Calculated properties

Crystal	System	Functional	Remark	Log10 of the rate constant of crossing the barrier in s⁻¹ (from the adsorbed state, 100 °C)	Log10 of the rate constant of crossing the barrier in s⁻¹ (from the adsorbed state, 200 °C)	Log10 of the rate constant of crossing the barrier in s⁻¹ (from the adsorbed state, 300 °C)	Log10 of the rate constant of crossing the barrier in s⁻¹ (from the adsorbed state, 400 °C)
α-cristobalite SiO2(101) at a hydroxyl coverage of 4.9 nm⁻² (one OH per silanol Si)	reaction O-GaEt2* + H2O2 → O-GaEt(OOH)* + C2H6 (co-reactant's ligand exchange; following O-H* + GaEt3 → O-GaEt2* + C2H6; the grafted Ga is bonded to one O and one OH of the surface), lateral cell size 1.63 nm²	transition-state theory on r2SCAN+rVV10	this method missed its lab check on barriers	0.7	3.1	4.7	5.9